Co2Fe7Zr2Hf (C2, no. 5) / r2SCAN meta-GGA / average distance from Co to its 6 nearest neighbors: 2.453 Å / average distance from Fe to its 6 nearest neighbors: 2.456 Å